crystal; symmetry; theory; remark; total-energy difference E − E_Cmcm [meV atom⁻¹]
rock-salt tin(II) sulfide; Fm-3m, #225; LDA; -; 9.44
cubic InI (indium(I) iodide); F-43m, #216; PBE; -; 98.48
tetragonal ZrSi2 (zirconium disilicide); I4/mmm, #139; r2SCAN+rVV10; doubtful: it includes the strain energy of another functional's geometry; 315.0
SiO2; P6222; AM05; -; -25.33